monoclinic HfO2 in P21/c, F on O's site next to a vacancy of O, on the O site with 3 Hf neighbours at a mean 2.08 Å and the O site with 3 Hf neighbours at a mean 2.08 Å, net spin 1 μB at charge +2 and 0 μB at charge +1, in a metastable form at charge +1 | DD-r2SCAN (remark: the pair isn't bound at some charges; such values missed their lab check) | vertical optical emission energy, conduction band to defect, charge +2 before capture 1.09 eV | vertical photoionisation energy for electron release from charge state +1 3.26 eV